Formula	Symmetry	Method	Remark	ΔH_mix relative to ScSi2 (Cmcm) and ScGa2 (Cmcm) [meV atom⁻¹]
Sc4Ga5Si3	Cm, monoclinic	DFT (PBEsol)	doubtful: the cell and its end members may not have kept one structure	38.66